[r2SCAN+rVV10] (001)-oriented polar orthorhombic Hf0.5Zr0.5O2 (space group Pca2_1) between short-circuited tantalum-terminated TaN(111) electrodes, 8 cation planes thick, ordered alloy, rock-salt TaN strained to fit the film, abrupt single-domain model, polarization counted from cubic fluorite, with 1/2 F added for each outermost cation at its top interface, at the top electrode (remark: this method missed its lab check; an electrode reconstructed; includes any change in the interface's bonding): change in the electron barrier on polarization switching (pointing away from the electrode minus toward it) = 0.57 eV, effective screening length = 0.045 Å
[PBEsol with a finer k-mesh on r2SCAN+rVV10 geometries] zero-bias MIM junction of FE ZrO2(111) (Pca2_1) with Ru(0001) on both sides, 6 cation planes thick, hcp Ru strained to fit the film, abrupt single-domain model, polarization counted from cubic fluorite, with 1/2 O added for each outermost cation at its top interface, at the bottom electrode (remark: the same calculation in r2SCAN+rVV10 missed its lab check; includes any change in the interface's bonding): change in the electron barrier on polarization switching (pointing away from the electrode minus toward it) = -0.18 eV
[r2SCAN+rVV10] (001)-oriented polar orthorhombic ZrO2 (space group Pca2_1) between short-circuited titanium-terminated TiN(111) electrodes, 8 cation planes thick, rock-salt TiN strained to fit the film, abrupt single-domain model, polarization counted from cubic fluorite (remark: this method missed its lab check; a band edge is near the Fermi level in r2SCAN+rVV10, so carriers may spill into the film; electrons in the film probably pin an interface's barrier; includes any change in the interface's bonding): change in the electron barrier on polarization switching (pointing away from the electrode minus toward it) = 0.58 eV
[PBEsol with a finer k-mesh on r2SCAN+rVV10 geometries] short-circuited Mo(110)/wurtzite Al0.67Sc0.33N(0001)/Mo(110) capacitor, 8 cation planes thick, ordered alloy with zigzag chains of the rarer cation, bcc Mo strained to fit the film, single domain, with Si in place of all the outermost cations at its top interface, at the bottom electrode (remark: the same calculation in r2SCAN+rVV10 missed its lab check; an interface reacted; includes any change in the interface's bonding): change in the electron barrier on polarization switching (pointing away from the electrode minus toward it) = -0.28 eV
[PBEsol on r2SCAN+rVV10 geometries] a shorted capacitor of polar (Pca21) Hf0.5Zr0.5O2 (001) between O-ended RuO2(100) electrodes, 8 cation planes thick, ordered alloy, rutile RuO2 strained to fit the film, abrupt single-domain model, polarization counted from cubic fluorite, with 1/2 N added for each outermost cation at its top interface, at the bottom electrode (remark: the same calculation in r2SCAN+rVV10 missed its lab check; sensitive to spin; includes any change in the interface's bonding): change in the electron barrier on polarization switching (pointing away from the electrode minus toward it) = 1.49 eV
[RPBE on r2SCAN+rVV10 geometries] a shorted capacitor of tetragonal (P4mm) PbZr0.5Ti0.5O3 (001) between Rh-ended RhAl(001) electrodes, 16 cation planes thick, ending in (Zr,Ti)O2 below and PbO above, ordered alloy, CsCl-type RhAl strained to fit the film, abrupt single-domain model, at the bottom electrode (remark: the same calculation in r2SCAN+rVV10 missed its lab check; the electrode is strained by up to 5.2%; a band edge is near the Fermi level in r2SCAN+rVV10, so carriers may spill into the film; includes any change in the interface's bonding): change in the electron barrier on polarization switching (pointing away from the electrode minus toward it) = 1.44 eV
[spin-polarized r2SCAN+rVV10 on geometries relaxed without spin] (001)-oriented polar orthorhombic Hf0.5Zr0.5O2 (space group Pca2_1) between short-circuited titanium-terminated TiN(111) electrodes, 8 cation planes thick, ordered alloy, rock-salt TiN strained to fit the film, abrupt single-domain model, polarization counted from cubic fluorite, with 1/2 N added for each outermost cation at its top interface, at the top electrode (remark: the same calculation in r2SCAN+rVV10 missed its lab check; a band edge is near the Fermi level in r2SCAN+rVV10, so carriers may spill into the film; electrons in the film probably pin an interface's barrier; includes any change in the interface's bonding): change in the electron barrier on polarization switching (pointing away from the electrode minus toward it) = 0.90 eV
[RPBE on r2SCAN+rVV10 geometries] short-circuited Ir(111)/wurtzite Al0.86B0.14N(0001)/Ir(111) capacitor, 8 cation planes thick, ordered alloy with zigzag chains of the rarer cation, fcc Ir strained to fit the film, abrupt single-domain model (remark: the same calculation in r2SCAN+rVV10 missed its lab check; includes any change in the interface's bonding): change in the electron barrier on polarization switching (pointing away from the electrode minus toward it) = 0.62 eV